α-quartz germanium dioxide, complex of an interstitial hydrogen atom and oxygen-site nitrogen (H_i–N_O), charge state 0, C1 symmetry
functional: DFT (r2SCAN)
d(H···O) from the defect H to the closest acceptor it faces: 2.242 Å
N-H bond distance at the defect site: 1.022 Å
net spin magnetic moment: 0 μB